Be12SiB6 [P3m1, No. 156] by DFT-r2SCAN -> minimum plasma frequency over polarization directions 1.97 eV, second-largest principal plasma energy ħω_p as a fraction of the largest 1, fraction of incident solar radiation absorbed by a flat surface 51 %, visible light transmittance of a film 10 nm thick 67 %, negative of the ratio of the real to the imaginary part of the permittivity at 633 nm 0.00, reflectance at 633 nm 26 %